Computed values

At the r²SCAN level, Ge6 Mg1 Rh4(001) surface (I4̄2m, No. 121) (13.6 Å thick) shows a density of electronic states g(E) within roughly 0.2 eV on either side of the Fermi level of 0.323 states/eV per atom. According to HSE12s, N4 W3 Zr3 (C2, No. 5) has a calculated E_g of 0.0 eV. At the BLYP level, SrSn2Te3 (Immm) shows a harmonic mean of the directional hole effective masses of 0.152 m0. At the r²SCAN level, Te(S) (2-fold site) in Fe1 Rb1 S2 (C2/m, No. 12) (1 of 20 replaced) shows a total magnetization of the cell of 0.000 μB and a largest atomic spin magnetic moment of 3.335 μB. According to HSE06, neutral Al(Ta) (site 3 of 3) in Al2 C2 Cr1 Ta3 (P3m1, No. 156) (calculated in a cell of 32 atoms) has a density of electronic states g(E) within roughly 0.4 eV on either side of the Fermi level of 0.271 states/eV per atom. According to AM05, ordered Cd₀.₄Zn₀.₆S₀.₈Se₀.₂ (I4̄m2, No. 119) has a calculated minimum direct band gap of 1.594 eV. At the r²SCAN level, Cr16 Ti3 V5 (P4̄3m, No. 215) shows a density of 6.766 g cm⁻³, a mean nearest-neighbour (NN) spacing of 2.496 Å, a lattice parameter a of 6.708 Å, an average bond length from Ti to its 16 closest atoms of 2.816 Å and an average bond length from V to its 16 closest atoms of 2.810 Å. At the PBEsol level, Ca1 P2 Pd4 (P4₂/mnm, No. 136) shows a K_0 of 153 GPa.